Simulation summary

## gaseous OsOCl4⁺, doublet, cation of: tetrachlorooxoosmium
ωB97X-D3(BJ) results
vibrational zero-point energy: 0.254 eV
harmonic frequency of the softest vibrational mode: 40 1/cm
highest harmonic frequency: 1143 1/cm

## gaseous SiHBrI⁻, singlet, anion of: bromoiodosilyl radical
ωB97X-D3(BJ) results
vibrational zero-point energy: 0.258 eV

## gaseous Cu(PF3), name: (trifluorophosphine)copper
ωB97X-D3(BJ) results
vibrational zero-point energy: 0.257 eV
harmonic frequency of the softest vibrational mode: 39 1/cm
highest harmonic frequency: 910 1/cm

## gaseous SbF2Br⁺, doublet, cation of: bromodifluoroantimony
ωB97X-D3(BJ) results
vibrational zero-point energy: 0.124 eV

## gaseous SiPhCl3⁻, doublet, anion of: trichloro(phenyl)silane
ωB97X-D3(BJ) results
vibrational zero-point energy: 2.602 eV

## gaseous PCl2(NEt2), name: dichloro(diethylamino)phosphine
ωB97X-D3(BJ) results
vibrational zero-point energy: 3.942 eV

## gaseous ZrCl2I⁻, triplet, anion of: dichloroiodozirconium
ωB97X-D3(BJ) results
remark: a ground state's spin is unsure
vibrational zero-point energy: 0.062 eV

## gaseous BCl3(AsH3)⁺, doublet, in loosely held pieces, cation of: (arsine)trichloroboron
ωB97X-D3(BJ) results
remark: DFT may falsely share the charge between the ion's pieces
vibrational zero-point energy: 0.869 eV
harmonic frequency of the softest vibrational mode: 31 1/cm
highest harmonic frequency: 2405 1/cm

## gaseous SnClBr⁻, doublet, anion of: bromochlorotin
ωB97X-D3(BJ) results
vibrational zero-point energy: 0.035 eV

## gaseous Ru(Me-amd)(CO)⁻, triplet, anion of: carbonyl(N,N'-dimethylacetamidinato)ruthenium
ωB97X-D3(BJ) results
vibrational zero-point energy: 3.754 eV

## gaseous CHI3⁺, doublet, rearranged, cation of: triiodomethane
ωB97X-D3(BJ) results
vibrational zero-point energy: 0.469 eV
harmonic frequency of the softest vibrational mode: 99 1/cm
highest harmonic frequency: 3216 1/cm

## gaseous RuFCl2⁺, triplet, cation of: dichlorofluororuthenium
ωB97X-D3(BJ) results
remark: a ground state's spin is unsure
vibrational zero-point energy: 0.136 eV

## gaseous MnO2F⁻, quartet, anion of: fluorodioxomanganese
ωB97X-D3(BJ) results
remark: a ground state's spin is unsure
vibrational zero-point energy: 0.202 eV

## gaseous Ga(NCO)2⁻, singlet, anion of: bis(isocyanato)gallium
ωB97X-D3(BJ) results
vibrational zero-point energy: 0.684 eV
harmonic frequency of the softest vibrational mode: 32 1/cm
highest harmonic frequency: 2296 1/cm

## gaseous SiCl3(dmp)⁺, doublet, cation of: trichloro(3-dimethylaminopropyl)silane
ωB97X-D3(BJ) results
vibrational zero-point energy: 4.751 eV

## gaseous CF2=CFCH=CH2⁺, doublet, cation of: 1,1,2-trifluoro-1,3-butadiene
ωB97X-D3(BJ) results
vibrational zero-point energy: 1.727 eV

## gaseous GeH3(OH)⁻, doublet, anion of: hydroxygermane
ωB97X-D3(BJ) results
remark: the ion is at best metastable
vibrational zero-point energy: 0.876 eV
harmonic frequency of the softest vibrational mode: 197 1/cm
highest harmonic frequency: 3842 1/cm

## gaseous SnEtCl2, name: dichloro(ethyl)tin
ωB97X-D3(BJ) results
vibrational zero-point energy: 1.837 eV

## gaseous FeCl2⁻, quartet, anion of: iron dichloride
ωB97X-D3(BJ) results
vibrational zero-point energy: 0.055 eV

## gaseous H2S, name: hydrogen sulfide
ωB97X-D3(BJ) results
vibrational zero-point energy: 0.420 eV

## gaseous HfI, name: hafnium monoiodide
ωB97X-D3(BJ) results
vibrational zero-point energy: 0.013 eV
vibrational frequency (harmonic): 213 1/cm

## gaseous SnMeCl2⁺, singlet, cation of: dichloro(methyl)tin
ωB97X-D3(BJ) results
vibrational zero-point energy: 1.062 eV
harmonic frequency of the softest vibrational mode: 40 1/cm
highest harmonic frequency: 3212 1/cm

## gaseous SiHBr, name: bromosilylene
ωB97X-D3(BJ) results
vibrational zero-point energy: 0.205 eV

## gaseous POBr3⁻, doublet, anion of: tribromooxophosphorus
ωB97X-D3(BJ) results
vibrational zero-point energy: 0.173 eV
harmonic frequency of the softest vibrational mode: 4 1/cm
highest harmonic frequency: 1283 1/cm